Computed values

When a Ga atom (bonded to 4 O; 3.62 Å from the defect) at interstitial H (charge +1; as a hydroxyl; nearest metals Ga at 2.4 Å, Zn at 2.6 Å, Ga at 2.6 Å, In at 2.7 Å and In at 2.7 Å) in a-InGaZnO4 (cooling rate 270 K/ps) is calculated with DFT (r2SCAN) (remark: such values missed their lab check; a learned potential made the glass), the quadrupole interaction constant C_Q of the ⁷¹Ga nucleus is 20.3 MHz and the quadrupole asymmetry parameter η is 0.59.
When a Ga atom (neighbours O at 1.82, 1.82 and 1.84 Å; H at 1.61 Å; nearest metal Ga at 2.85 Å; 1.61 Å from the defect) at an O vacancy holding one H (charge +1; as H on metal; the missing O was bonded to 1 In and 2 Ga; nearest metals Ga at 1.8 Å, Ga at 2.2 Å, In at 2.3 Å, In at 3.2 Å and Ga at 3.2 Å) in amorphous indium-gallium oxide (3:1 In:Ga) is calculated with HSE06 on r2SCAN geometries (remark: such values missed their lab check; a learned potential made the glass), the quadrupole interaction constant C_Q of the ⁷¹Ga nucleus is 12.3 MHz and the quadrupole asymmetry parameter η is 0.49.